{"formula": "AlWO5", "sg": "C2/c", "xc": "r²SCAN+U", "ρ [g/cm3]": 5.07, "formation energy with respect to competing phases [meV per atom]": 207}
{"formula": "InAl6Sb7 (indium aluminum antimonide)", "sg": "P6_3", "xc": "r²SCAN+rVV10", "ρ [g/cm3]": 4.49, "formation energy with respect to competing phases [meV per atom]": 8, "cohesive energy per atom [eV/atom]": 3.42}
{"formula": "Pd7SnSi2 (palladium tin silicide)", "sg": "I4/mmm", "xc": "DFT (r2SCAN)", "ρ [g/cm3]": 9.82, "formation energy with respect to competing phases [meV per atom]": 17, "cohesive energy per atom [eV/atom]": 4.75, "total density of states (TDOS) at E_F [per eV per atom]": 0.30}
{"formula": "Sc6Hf21C25", "sg": "R-3m", "xc": "DFT-PBEsol", "ρ [g/cm3]": 10.81, "formation energy with respect to competing phases [meV per atom]": 63, "total density of states (TDOS) at E_F [per eV per atom]": 0.22}
{"formula": "Cs2NdTbTe4 (cesium neodymium terbium telluride)", "sg": "Pmma", "xc": "DFT (r2SCAN)", "ρ [g/cm3]": 5.47, "formation energy with respect to competing phases [meV per atom]": 2}
{"formula": "Co2Ge3 (cobalt germanide)", "sg": "C2/c", "xc": "DFT (r2SCAN)", "ρ [g/cm3]": 7.61, "formation energy with respect to competing phases [meV per atom]": 99, "cohesive energy per atom [eV/atom]": 4.20, "total density of states (TDOS) at E_F [per eV per atom]": 0.34}
{"formula": "TlAsO3", "sg": "R-3", "xc": "r²SCAN+rVV10", "ρ [g/cm3]": 6.95, "formation energy with respect to competing phases [meV per atom]": -30, "cohesive energy per atom [eV/atom]": 4.05}
{"formula": "MoO2", "sg": "Pnma", "xc": "DFT (r2SCAN)", "ρ [g/cm3]": 6.53, "formation energy with respect to competing phases [meV per atom]": 28, "cohesive energy per atom [eV/atom]": 5.85, "measured": "MoO2 (P21/c): density = 6.47 g/cm³ (given as specific gravity); MoO2 (monoclinic, P21/c): cohesive energy = 5.9898 eV per atom (0 K)"}
{"formula": "Sc4Zr8N15", "sg": "C2/m", "xc": "DFT (r2SCAN)", "ρ [g/cm3]": 5.27, "formation energy with respect to competing phases [meV per atom]": 76, "cohesive energy per atom [eV/atom]": 6.77, "total density of states (TDOS) at E_F [per eV per atom]": 0.27}
{"formula": "AgHg2GaS4", "sg": "P42/n", "xc": "DFT (r2SCAN)", "ρ [g/cm3]": 5.05, "cohesive energy per atom [eV/atom]": 2.68}
{"formula": "Sc4Cr5MoO24 (scandium chromium molybdenum oxide)", "sg": "P1", "xc": "r²SCAN+rVV10", "ρ [g/cm3]": 3.35, "formation energy with respect to competing phases [meV per atom]": 38, "cohesive energy per atom [eV/atom]": 5.66}
{"formula": "Cs2Ac2Ta3NbO14", "sg": "P4mm", "xc": "DFT (r2SCAN)", "ρ [g/cm3]": 7.43, "formation energy with respect to competing phases [meV per atom]": -2, "cohesive energy per atom [eV/atom]": 6.74}
{"formula": "intermetallic Co2NiPt4Cu2", "sg": "P-3m1", "xc": "DFT (r2SCAN)", "ρ [g/cm3]": 15.05, "formation energy with respect to competing phases [meV per atom]": 109, "cohesive energy per atom [eV/atom]": 5.01, "total density of states (TDOS) at E_F [per eV per atom]": 0.76}
{"formula": "intermetallic LaPt", "sg": "Cmcm", "xc": "DFT (r2SCAN)", "ρ [g/cm3]": 10.97, "formation energy with respect to competing phases [meV per atom]": -77, "cohesive energy per atom [eV/atom]": 6.08, "total density of states (TDOS) at E_F [per eV per atom]": 0.74}
{"formula": "Cu2HgSnTe4 (copper mercury tin telluride)", "sg": "Cmcm", "xc": "r²SCAN+rVV10", "ρ [g/cm3]": 6.34, "formation energy with respect to competing phases [meV per atom]": 70, "cohesive energy per atom [eV/atom]": 2.91, "total density of states (TDOS) at E_F [per eV per atom]": 0.02, "measured": "Cu2HgSnTe4 (tetragonal, I-42m): density = 6.66 g/cm³ (directly measured, not X-ray)"}
{"formula": "Na3SbO4", "sg": "P2/c", "xc": "DFT-PBEsol", "ρ [g/cm3]": 4.30, "formation energy with respect to competing phases [meV per atom]": -87}
{"formula": "Hg2Zn", "sg": "P63/mmc", "xc": "r²SCAN+rVV10", "ρ [g/cm3]": 12.36, "cohesive energy per atom [eV/atom]": 0.96, "total density of states (TDOS) at E_F [per eV per atom]": 0.37}
{"formula": "YNb3O6 (yttrium niobium oxide)", "sg": "Cm", "xc": "DFT-PBEsol", "ρ [g/cm3]": 6.09, "formation energy with respect to competing phases [meV per atom]": 14}
{"formula": "Co3ZnGe4", "sg": "R-3m", "xc": "DFT (r2SCAN)", "ρ [g/cm3]": 8.03, "formation energy with respect to competing phases [meV per atom]": 82, "cohesive energy per atom [eV/atom]": 3.90, "total density of states (TDOS) at E_F [per eV per atom]": 0.61}
{"formula": "TiAl2Ge", "sg": "I4/mmm", "xc": "DFT (LDA)", "ρ [g/cm3]": 4.85, "formation energy with respect to competing phases [meV per atom]": 3, "total density of states (TDOS) at E_F [per eV per atom]": 0.49}
{"formula": "CoNiGeAs", "sg": "Pmn2_1", "xc": "DFT (r2SCAN)", "ρ [g/cm3]": 8.25, "formation energy with respect to competing phases [meV per atom]": 28, "cohesive energy per atom [eV/atom]": 4.24, "total density of states (TDOS) at E_F [per eV per atom]": 0.30}
{"formula": "LuHf2ZrC2N2", "sg": "Pmma", "xc": "DFT (r2SCAN)", "ρ [g/cm3]": 11.15, "formation energy with respect to competing phases [meV per atom]": 23, "cohesive energy per atom [eV/atom]": 7.51, "total density of states (TDOS) at E_F [per eV per atom]": 0.15}
{"formula": "Rb2Hg3C22", "sg": "P2/m", "xc": "DFT (r2SCAN)", "ρ [g/cm3]": 4.50, "formation energy with respect to competing phases [meV per atom]": 30, "cohesive energy per atom [eV/atom]": 6.34, "total density of states (TDOS) at E_F [per eV per atom]": 0.18}
{"formula": "CsOs16Si14Sb2", "sg": "Pmn21", "xc": "DFT (r2SCAN)", "ρ [g/cm3]": 11.81, "formation energy with respect to competing phases [meV per atom]": 151, "cohesive energy per atom [eV/atom]": 6.30, "total density of states (TDOS) at E_F [per eV per atom]": 0.29}
{"formula": "NaNi2AlO6 (sodium nickel aluminum oxide)", "sg": "C2/m", "xc": "r²SCAN+U+rVV10", "ρ [g/cm3]": 3.95, "formation energy with respect to competing phases [meV per atom]": 22}
{"formula": "Bi6NbO8Cl7", "sg": "P2_1/m", "xc": "r²SCAN+D4", "ρ [g/cm3]": 6.93, "formation energy with respect to competing phases [meV per atom]": 20}
{"formula": "Ti2PbO", "sg": "Cmcm", "xc": "DFT (r2SCAN)", "ρ [g/cm3]": 7.75, "cohesive energy per atom [eV/atom]": 5.05, "total density of states (TDOS) at E_F [per eV per atom]": 0.467}
{"formula": "Be2OS", "sg": "I-42d", "xc": "DFT (r2SCAN)", "ρ [g/cm3]": 2.69, "formation energy with respect to competing phases [meV per atom]": 236, "cohesive energy per atom [eV/atom]": 5.21}
{"formula": "Ag4Nb5MoO15F5", "sg": "P1", "xc": "r²SCAN+rVV10", "ρ [g/cm3]": 5.99, "formation energy with respect to competing phases [meV per atom]": 41, "cohesive energy per atom [eV/atom]": 5.68}
{"formula": "HfAl4C4", "sg": "P-3m1", "xc": "DFT (r2SCAN)", "ρ [g/cm3]": 5.30, "formation energy with respect to competing phases [meV per atom]": 15, "cohesive energy per atom [eV/atom]": 6.11}
{"formula": "CsLi2TlSiO4", "sg": "Ima2", "xc": "DFT-PBEsol", "ρ [g/cm3]": 5.63, "formation energy with respect to competing phases [meV per atom]": 53}
{"formula": "Sr2GeO4", "sg": "I4/mmm", "xc": "r²SCAN+rVV10", "ρ [g/cm3]": 5.75, "formation energy with respect to competing phases [meV per atom]": 49, "cohesive energy per atom [eV/atom]": 5.49}